We ran r2SCAN+rVV10 on an M-phase (P21/c) HfO2 (-111) film with 3 layers of metal ions and vacuum on both sides (with 4 H2O taken up on each face per 44 Å² cell) (remark: not checked against measurements) and found that its absolute shear surface stress along the 6.69 Å lattice vector is 0.13 N/m.